Simulation summary

* SrNi (#166): r2SCAN+rVV10 layer thickness between outermost nuclei 3.88 Å, layer strain when freed 1.3 %, layer spacing in the crystal 7.91 Å, shortest contact between layers 4.55 Å